Calculated properties

## Lu4Hf3O12 (P-1), (100) surface, 12.0 Å film
GGA-PBEsol results
surface energy: 1.44 J/m²

## TaNb2W2Mo, (100)-oriented film, slab thickness of about 10 Å, indexed in the ordered cell, Mo atoms nearest the surface replaced with Co
HSE results
DOS near EF (about ±0.2 eV): 0.620 states/eV per atom
spin polarization near EF: -0.53 %
maximum site-projected spin moment: 1.903 Bohr magnetons

## Ti6CO2 (Pnnm), neutral Ti vacancy defect (Vac_Ti) (site 1 of 2), 36-atom simulation cell
r²SCAN results
mean outward relaxation of the nearest neighbours around the defect: 0.063 Å
maximum displacement of a host atom from its unrelaxed position: 0.130 Å

## Ag2Zn3Ga2 (C2/m), (001) surface, 6.5 Å film
r2SCAN+SOC results
remark: doubtful: it includes the strain energy of another functional's geometry
surface energy: 0.63 J/m²

## Ba3MnSn2O9 (P-3m1), neutral Mn-on-Sn antisite (Mn_Sn), 30-atom cell, chemical potentials of the pure elements
r²SCAN results
formation energy: 0.21 eV

## wolframite-type magnesium molybdate (P2/c), Ca replacing Mg (Ca_Mg), substitution level 1/4
MS-B86bl results
remark: doubtful: it includes the strain energy of another functional's geometry
substitution energy E_sub: -0.70 eV

## SrAu3 (R-3m), (11-20) surface plane, 11.7 Å thick
TM results
DOS near EF (about ±0.2 eV): 0.353 states/eV per atom

## ordered Hf0.5Zr1.5NbVN4 (P1)
r²SCAN results
DOS near EF (about ±0.4 eV): 0.259 states/eV per atom
alloy formation enthalpy from the Cm parent compounds Hf2NbVN4 and Zr2NbVN4: 0.672 meV/atom

## BaMgGe (P213), (110) surface plane, 10.2 Å thick
GGA-PBEsol results
EA: 2.30 eV

## BaAuGa2, (001)-oriented film, slab thickness of about 14 Å, indexed in the ordered cell, Ga atoms nearest the surface replaced with Al
r²SCAN results
work function φ: 3.53 eV

## ordered PtSe1.5Te0.5 (C2/m)
r2SCAN+D3(BJ) results
DOS near EF (about ±0.4 eV): 0.286 states/eV per atom

## Ti2Ag3 (P4/nmm), (100) surface plane, 10.0 Å thick
r²SCAN results
total magnetic moment per atom: 0.37 μB per atom